## amorphous Si39Hf37Al24 oxide
r²SCAN+rVV10 results
remark: a learned potential made the glass; this method failed its lab check; its conductivities tend to be low
AF thermal conductivity at 100 K: 0.335 W/(m·K)
AF thermal conductivity at 150 K: 0.464 W/(m·K)
AF thermal conductivity at 200 K: 0.558 W/(m·K)
AF thermal conductivity at 250 K: 0.629 W/(m·K)
AF thermal conductivity at 400 K: 0.754 W/(m·K)
AF thermal conductivity at 500 K: 0.797 W/(m·K)

## amorphous As45S55
r²SCAN+rVV10 results
remark: a learned potential made the glass
harmonic c_V at 500 K: 0.468 kJ/(kg K)
harmonic c_V at 600 K: 0.474 kJ/(kg K)